- rhombohedral GaSeSi (R-3m): r2SCAN r2SCAN-calculated ε_inf 7.93
- Au2TeS (Cm): r2SCAN bulk elastic modulus 22 GPa
- tetragonal P2S8Zn3 (P-4n2): r²SCAN+rVV10 ρ 3.13 g/cm³, energy relative to competing phases -9 meV/atom, atomisation energy per atom 3.41 eV per atom
- rhombohedral MnTa2V3 (R-3m): r2SCAN formation energy per atom -0.2 eV per atom
- rhombohedral CdFe4NiO8 (R3m): r²SCAN+U largest atom-resolved magnetic moment 3.96 Bohr magnetons, saturation magnetization 0.89 T, E(lowest non-FM order) − E(FM) -106 meV per magnetic atom
- tetragonal As32Be8Cd7HgSi16 (I-4): r²SCANh computed band gap with SOC 1.80 eV, ρ 4.77 g/cm³, energy relative to competing phases 44 meV/atom
- Sr6MnO8 (Fm-3m): r2SCAN formation energy per atom -2.8 eV per atom
- monoclinic Al2InP3 (Cc), N interstitial: the study of a defect (r²SCAN, against HSE06's band edges) E_form (mid-gap Fermi level, growth conditions favoring the defect) 3.07 eV, interstitial formation energy at mid-gap (elemental reference) 1.30 eV
- Zn2SeS (P-4m2): r²SCAN+rVV10 shear modulus 32 GPa, Young's modulus 85 GPa
- SmAuSb2 (P4/nmm): r²SCAN+rVV10 elongation of the Wulff shape 1.06, equilibrium morphology flatness 1, largest {hkl} Wulff area fraction 26 %, weighted surface energy of the Wulff shape 0.94 J/m2, formation energy E_f of 5 nm NPs -0.615 eV per atom, Wadell sphericity of the Wulff polyhedron 0.97
- Hg11Cd12CrO24 (Cm): HSE06 computed energy band gap 1.2 eV
- tetragonal BN4Zr5 (I4/m), (001) slab: r2SCAN r2SCAN molecular adsorption energy of NH3 -0.81 eV
- tetragonal O4TaV (I41md): r2SCAN ρ 7.42 g/cm³, energy relative to competing phases -35 meV/atom, atomisation energy per atom 6.94 eV per atom
- α-sodium ferrite (R-3m): r²SCAN+U shear modulus 81 GPa, Young's modulus 200 GPa
- tetragonal BeCd3Te4 (I-42m): r²SCAN+rVV10 formation energy per atom -0.5 eV per atom
- orthorhombic GeLa2Pt3 (Pmm2), (111) slab: BEEF-vdW, on RPBE's structures adsorption energy ΔE_H calculated with the BEEF-vdW functional -0.09 eV
- rhombohedral B2O6SnZr (R-3): HSE06 formation energy per atom -2.5 eV per atom
- ZnBeTe2 (P-4m2): r²SCAN+rVV10 ρ 5.41 g/cm³, energy relative to competing phases 18 meV/atom, atomisation energy per atom 3.11 eV per atom
- cubic TiW3 (Fm-3m), Ca in dilute solid solution: r2SCAN enthalpy of solution of Ca 3.59 eV, Ca solution enthalpy at saturation 3.59 eV, Ca impurity relaxation volume Ω_rel 7.8 Å^3
- orthorhombic Ba8MgO32Sr23 (Pmmm): PBE0 formation energy per atom -2.7 eV per atom
- monoclinic B4Mo2Ti3W (Pm), (012) slab: the study of adsorption in HSE06 (starting from r²SCAN's structures) energy of adsorption of CO from the Heyd–Scuseria–Ernzerhof (HSE06) functional -2.464 eV
- Li4CdO3 (R-3m), (10-14) surface: r2SCAN surface energy per unit area 0.7 J/m2
- rhombohedral CaMgO6Ti2 (R3), Al interstitial: r²SCAN, against HSE06's band edges trap depth of the deepest defect level, relative to the nearest band edge 1.34 eV
- orthorhombic H2SnSr3 (Cmcm): HSE06 magnetic moment per atom 0.0 Bohr magnetons per atom